Computed values

Formula; Space group; Case; Method; Remark; D_SS [MHz]; Magnitude of the transverse zero-field splitting from dipolar spin-spin coupling alone [MHz]
4H-SiC; P6₃mc, #186; S_C-V_Si associate, 4H polytype, q = 0, S = 1, C(h) and Si(h) sites, near-Cs; hybrid DFT (HSE06); "such values missed their lab check; not corrected for spin contamination"; 1921; 242
InP (indium phosphide); -; S_P-V_In associate, q = 0, S = 1, approx. Cs point group; PBEsol on HSE06 geometries; "such values missed their lab check; the ground state is unsure; not corrected for spin contamination; values under 150 MHz may be the supercell's"; -714; 137